Formula  System  Functional  Remark  Binding energy versus interstitial H 5.8 Å into amorphous InGaZn$_4$O$_7$, positive if bound, E$_F$ at the center of the a-InGaZn$_4$O$_7$ band gap [eV]
Ge_Zn with added H near the a-HfO$_2$/a-InGaZn$_4$O$_7$ interface  at a depth of 2.3 Å in amorphous InGaZn$_4$O$_7$ from interface 1  DFT-r2SCAN  one site in one model; binding against interstitial H probably comes from the glass's unlike sites, not an attraction; not checked against measurements  0.67